Simulation summary

We ran PBE+D3 on Ag1 Cl2 Li1 (R-3m, #166) (-1% [0001] uniaxial strain) and found that its lowest zone-center optical phonon frequency (negative if imaginary) is 77.62 cm^-1. We ran Stillinger-Weber (force field) on Hg1 S2 Zn1 (P3m1, #156) and found that its lowest zone-center optical phonon frequency (negative if imaginary) is 74.44 cm^-1. We ran PW91 on gamma TiAl and found that its lowest zone-center optical phonon frequency (negative if imaginary) is 260.1 cm^-1. We ran SevenNet-l3i5+D3(BJ) (machine-learned potential) on Ca1 La1 O4 Sc1 (I4mm, #107) and found that its lowest zone-center optical phonon frequency (negative if imaginary) is -187.4 cm^-1.